At the DFT-r2SCAN level, ordered Na0.5Li0.5B6C [Pm] shows a bulk modulus B of 199 GPa.